First-principles data

Calculations on a Ga atom (neighbours O at 1.78, 1.84 and 1.85 Å; H at 1.61 Å; nearest metal Ga at 2.80 Å; 1.61 Å from the defect) at an O vacancy holding two H (charge 0; as two H on metals; the missing O was bonded to 3 Ga; nearest metals Ga at 1.6 Å, Ga at 2.0 Å, Ga at 2.1 Å, Ga at 3.5 Å and Ga at 3.5 Å) in amorphous Ga-Zn-O with Ga:Zn = 5:1 with LAK on r2SCAN geometries (remark: such values missed their lab check; a learned potential made the glass) yield a quadrupole coupling C_Q of ⁷¹Ga of -18.7 MHz and a field-gradient asymmetry η of 0.30.
With HSE06 on r2SCAN geometries, we obtain for a Ga atom (bonded to 4 O; 3.96 Å from the defect) at interstitial H (charge -1; as a hydroxyl; nearest metals Ga at 2.3 Å, Zn at 2.6 Å, Ga at 2.7 Å, Zn at 2.9 Å and Zn at 3.3 Å) in amorphous InGaZnO_x (In/Ga/Zn molar ratio 1/3/2) (remark: such values missed their lab check; a learned potential made the glass; metals trap two of the electrons, and in HSE06 such forms are almost never as stable as charge +1) a quadrupole coupling C_Q of ⁷¹Ga of 18.2 MHz.
Calculations on a Ga atom (bonded to 5 O at 1.85 to 1.97 Å) in amorphous InGaZnO_x (In/Ga/Zn molar ratio 2/1/1) (quenched, defect-free, sample ID 1) with r2SCAN with semicore states (remark: such values missed their lab check; a learned potential made the glass) yield a quadrupole coupling C_Q of ⁷¹Ga of 8.0 MHz.
With LAK on r2SCAN geometries, we obtain for a Ga atom (bonded to 4 O; 2.75 Å from the defect) at an O vacancy holding one H (charge -1; as H on metal; the missing O was bonded to 1 In and 2 Ga; nearest metals Ga at 1.7 Å, Ga at 1.9 Å, In at 2.0 Å, In at 3.2 Å and Ga at 3.2 Å) in amorphous In-Ga oxide (In:Ga = 3:1) (remark: such values missed their lab check; a learned potential made the glass; it may ionize in a larger cell; metals trap two of the electrons, and in HSE06 such forms are almost never as stable as charge +1) a quadrupole coupling C_Q of ⁷¹Ga of 19.8 MHz.
Calculations on a Ga atom (bonded to 4 O; 3.48 Å from the defect) at an O vacancy (charge +2; the missing O was bonded to 3 Ga; nearest metals Ga at 2.0 Å, Ga at 2.2 Å, Ga at 2.4 Å, Zn at 3.1 Å and Ga at 3.1 Å) in amorphous Ga-Zn-O with Ga:Zn = 2:1 with r²SCAN (remark: such values missed their lab check; a learned potential made the glass) yield a quadrupole coupling C_Q of ⁷¹Ga of 16.8 MHz and a field-gradient asymmetry η of 0.41.
With HSE06 on r2SCAN geometries, we obtain for a Ga atom (neighbours O at 1.89, 1.93, 1.95, 2.07 and 2.31 Å; H at 1.70 Å; nearest metal In at 3.21 Å; 1.7 Å from the defect) at interstitial H (charge -1; as H on metal; nearest metals Ga at 1.7 Å, In at 2.0 Å, Ga at 2.7 Å, In at 3.3 Å and In at 3.3 Å) in amorphous In-Ga-O with In:Ga = 1:1 (remark: such values missed their lab check; a learned potential made the glass; usually not the lowest form at this charge; the sign means little, as η is near 1) a quadrupole coupling C_Q of ⁷¹Ga of -18.0 MHz and a field-gradient asymmetry η of 0.93.
Calculations on a Ga atom (neighbours O at 1.93, 1.94, 1.97 and 2.03 Å; H at 1.58 Å; nearest metal Ga at 2.73 Å; 1.58 Å from the defect) at an O vacancy holding two H (charge 0; as two H on metals; the missing O was bonded to 3 Ga; nearest metals Ga at 2.0 Å, Ga at 2.0 Å, Ga at 2.5 Å, Ga at 3.2 Å and Ga at 3.6 Å) in amorphous In-Ga oxide (In:Ga = 1:5) with HSE06 on r2SCAN geometries (remark: such values missed their lab check; a learned potential made the glass; the sign means little, as η is near 1) yield a quadrupole coupling C_Q of ⁷¹Ga of -29.7 MHz and a field-gradient asymmetry η of 0.95.
With r²SCAN, we obtain for a Ga atom (bonded to 4 O; 2.73 Å from the defect) (the higher in coupling of 2 such) at an O vacancy holding two H (charge +2; as one H on metal and a hydroxyl; the missing O was bonded to 1 Ga and 3 Zn; nearest metals Ga at 1.7 Å, Zn at 2.0 Å, Zn at 2.1 Å, Zn at 2.4 Å and Ga at 3.3 Å) in amorphous In-Ga-Zn oxide (In:Ga:Zn = 1:3:6) (remark: such values missed their lab check; a learned potential made the glass; includes a lasting rearrangement of the glass) a quadrupole coupling C_Q of ⁷¹Ga of 13.1 MHz and a field-gradient asymmetry η of 0.86.
Calculations on a Ga atom (bonded to 4 O; 3.23 Å from the defect) at interstitial H (charge +1; as a hydroxyl; nearest metals In at 2.5 Å, Zn at 2.5 Å, In at 2.7 Å, In at 2.7 Å and Zn at 2.7 Å) in amorphous InGaZnO_x (In/Ga/Zn molar ratio 1/1/2) with r²SCAN (remark: such values missed their lab check; a learned potential made the glass) yield a quadrupole coupling C_Q of ⁷¹Ga of 9.8 MHz and a field-gradient asymmetry η of 0.81.
Calculations on a Ga atom (bonded to 4 O; 3.41 Å from the defect) at an O vacancy (charge +2; the missing O was bonded to 1 In, 1 Ga and 1 Zn; nearest metals In at 2.4 Å, Zn at 2.5 Å, Ga at 3.0 Å, Ga at 3.4 Å and Zn at 3.8 Å) in low-density a-InGaZnO4 (ρ = 4.75 g/cm³) with HSE06 on r2SCAN geometries (remark: such values missed their lab check; a learned potential made the glass; includes a lasting rearrangement of the glass) yield a quadrupole coupling C_Q of ⁷¹Ga of 28.7 MHz.
Calculations on a Ga atom (bonded to 5 O; 3.26 Å from the defect) at interstitial H (charge +1; as a hydroxyl; nearest metals In at 2.5 Å, In at 2.7 Å, Zn at 2.8 Å, In at 2.9 Å and In at 3.0 Å) in amorphous InGaZnO_x (In/Ga/Zn molar ratio 5/1/3) with r²SCAN (remark: such values missed their lab check; a learned potential made the glass) yield a quadrupole coupling C_Q of ⁷¹Ga of -25.7 MHz and a field-gradient asymmetry η of 0.26.
Calculations on a Ga atom (bonded to 4 O; 3.72 Å from the defect) at an O vacancy (charge 0; the missing O was bonded to 2 Ga and 1 Zn; nearest metals Ga at 1.5 Å, Ga at 1.6 Å, Zn at 2.0 Å, Zn at 2.7 Å and Zn at 3.6 Å) in amorphous Ga-Zn-O with Ga:Zn = 1:2 with LAK on r2SCAN geometries (remark: such values missed their lab check; a learned potential made the glass) yield a quadrupole coupling C_Q of ⁷¹Ga of 14.1 MHz.
Calculations on a Ga atom (bonded to 5 O at 1.85 to 2.09 Å) in Ga2O3 in the amorphous phase (quenched, defect-free, sample ID 4) with LAK on r2SCAN geometries (remark: such values missed their lab check; a learned potential made the glass; the sign means little, as η is near 1) yield a quadrupole coupling C_Q of ⁷¹Ga of -9.1 MHz.
With r²SCAN, we obtain for a Ga atom (bonded to 4 O; 2.55 Å from the defect) at an O vacancy holding two H (charge +2; as one H on metal and a hydroxyl; the missing O was bonded to 1 In, 2 Ga and 1 Zn; nearest metals Ga at 1.7 Å, Ga at 2.2 Å, In at 2.4 Å, Zn at 2.5 Å and Zn at 3.6 Å) in amorphous InGaZnO_x (In/Ga/Zn molar ratio 1/2/1) (remark: such values missed their lab check; a learned potential made the glass; the sign means little, as η is near 1) a quadrupole coupling C_Q of ⁷¹Ga of 18.7 MHz and a field-gradient asymmetry η of 0.91.
Calculations on a Ga atom (bonded to 4 O and 1 H; to 4 O without the defect; 1.83 Å from the defect) at an O vacancy holding one H (charge -1; as H on metal; the missing O was bonded to 3 Ga; nearest metals Ga at 1.8 Å, Ga at 1.9 Å, Ga at 2.3 Å, Zn at 3.1 Å and Zn at 3.2 Å) in amorphous Ga-Zn-O with Ga:Zn = 1:1 with r²SCAN (remark: such values missed their lab check; a learned potential made the glass; metals trap two of the electrons, and in HSE06 such forms are almost never as stable as charge +1; the sign means little, as η is near 1) yield a quadrupole coupling C_Q of ⁷¹Ga of -18.8 MHz and a field-gradient asymmetry η of 0.97.
Calculations on a Ga atom (bonded to 5 O at 1.86 to 2.24 Å) in amorphous InGaZnO_x (In/Ga/Zn molar ratio 3/2/1) (quenched, defect-free, sample ID 2) with LAK on r2SCAN geometries (remark: such values missed their lab check; a learned potential made the glass) yield a quadrupole coupling C_Q of ⁷¹Ga of 11.2 MHz.
With HSE06 on r2SCAN geometries, we obtain for a Ga atom (bonded to 4 O; 2.76 Å from the defect) at an O vacancy (charge +2; the missing O was bonded to 2 In, 1 Ga and 1 Zn; nearest metals In at 2.4 Å, In at 2.5 Å, Zn at 2.6 Å, Ga at 2.8 Å and Zn at 2.9 Å) in amorphous InGaZnO_x (In/Ga/Zn molar ratio 2/1/3) (remark: such values missed their lab check; a learned potential made the glass) a quadrupole coupling C_Q of ⁷¹Ga of 30.9 MHz.
With r2SCAN with semicore states, we obtain for a Ga atom (bonded to 5 O at 1.80 to 2.20 Å) in amorphous InGaZnO_x (In/Ga/Zn molar ratio 2/1/2) (quenched, defect-free, sample ID 2) (remark: such values missed their lab check; a learned potential made the glass; the sign means little, as η is near 1) a quadrupole coupling C_Q of ⁷¹Ga of 29.1 MHz.
With LAK on r2SCAN geometries, we obtain for a Ga atom (bonded to 6 O; 3.50 Å from the defect) at an O vacancy (charge +2; the missing O was bonded to 1 In and 2 Ga; nearest metals Ga at 1.8 Å, Ga at 2.2 Å, In at 2.7 Å, Ga at 3.5 Å and Ga at 3.5 Å) in amorphous In-Ga oxide (In:Ga = 1:2) (remark: such values missed their lab check; a learned potential made the glass; includes a lasting rearrangement of the glass) a quadrupole coupling C_Q of ⁷¹Ga of -24.1 MHz.
Calculations on a Ga atom (bonded to 5 O; 3.58 Å from the defect) at an O vacancy (charge 0; the missing O was bonded to 1 In, 1 Ga and 2 Zn; nearest metals In at 1.4 Å, Zn at 1.8 Å, Zn at 2.6 Å, Ga at 3.0 Å and Ga at 3.6 Å) in amorphous InGaZnO_x (In/Ga/Zn molar ratio 3/1/2) with HSE06 on r2SCAN geometries (remark: such values missed their lab check; a learned potential made the glass) yield a quadrupole coupling C_Q of ⁷¹Ga of -12.9 MHz.
Calculations on a Ga atom (with a share of the trapped electrons; neighbours O at 1.95, 2.03 and 2.03 Å; nearest metal Zn at 2.50 Å; 2.89 Å from the defect) at interstitial H (charge -1; as a hydroxyl; nearest metals Zn at 2.5 Å, In at 2.7 Å, In at 2.8 Å, Ga at 2.9 Å and Zn at 2.9 Å) in amorphous InGaZnO_x (In/Ga/Zn molar ratio 2/2/1) with LAK on r2SCAN geometries (remark: such values missed their lab check; a learned potential made the glass; it may ionize in a larger cell; metals trap two of the electrons, and in HSE06 such forms are almost never as stable as charge +1; includes a lasting rearrangement of the glass) yield a quadrupole coupling C_Q of ⁷¹Ga of -23.9 MHz and a field-gradient asymmetry η of 0.76.
With LAK on r2SCAN geometries, we obtain for a Ga atom (bonded to 4 O; 2.97 Å from the defect) at an O vacancy (charge +2; the missing O was bonded to 3 In; nearest metals In at 2.3 Å, In at 2.4 Å, In at 2.7 Å, Ga at 3.0 Å and Zn at 3.1 Å) in amorphous In-Ga-Zn oxide (In:Ga:Zn = 4:2:3) (remark: such values missed their lab check; a learned potential made the glass; includes a lasting rearrangement of the glass) a quadrupole coupling C_Q of ⁷¹Ga of 18.0 MHz.
With HSE06 on r2SCAN geometries, we obtain for a Ga atom (bonded to 4 O; 3.84 Å from the defect) at an O vacancy (charge 0; the missing O was bonded to 1 Ga and 3 Zn; nearest metals Zn at 1.3 Å, Zn at 1.6 Å, Zn at 1.8 Å, Ga at 2.3 Å and Zn at 3.3 Å) in amorphous Ga-Zn-O with Ga:Zn = 1:5 (remark: such values missed their lab check; a learned potential made the glass; the sign means little, as η is near 1) a quadrupole coupling C_Q of ⁷¹Ga of -4.7 MHz.
With LAK on r2SCAN geometries, we obtain for a Ga atom (bonded to 4 O; 3.10 Å from the defect) at an O vacancy holding two H (charge 0; as two H on metals; the missing O was bonded to 2 Ga and 1 Zn; nearest metals Zn at 1.9 Å, Ga at 1.9 Å, Ga at 2.1 Å, Ga at 3.0 Å and Ga at 3.1 Å) in amorphous InGaZnO_x (In/Ga/Zn molar ratio 1/1/4) (remark: such values missed their lab check; a learned potential made the glass; includes a lasting rearrangement of the glass; the sign means little, as η is near 1) a quadrupole coupling C_Q of ⁷¹Ga of -6.1 MHz.
With r2SCAN with semicore states, we obtain for a Ga atom (bonded to 5 O at 1.86 to 2.03 Å) in amorphous In-Ga-Zn oxide (In:Ga:Zn = 3:1:1) (defect-free, quenched sample 1) (remark: such values missed their lab check; a learned potential made the glass) a quadrupole coupling C_Q of ⁷¹Ga of -15.1 MHz.
With LAK on r2SCAN geometries, we obtain for a Ga atom (bonded to 4 O; 2.93 Å from the defect) at an O vacancy (charge +2; the missing O was bonded to 1 In and 2 Ga; nearest metals Ga at 2.1 Å, Ga at 2.3 Å, Ga at 2.5 Å, In at 2.9 Å and Ga at 2.9 Å) in amorphous InGaZnO_x (In/Ga/Zn molar ratio 1/4/1) (remark: such values missed their lab check; a learned potential made the glass) a quadrupole coupling C_Q of ⁷¹Ga of 17.7 MHz.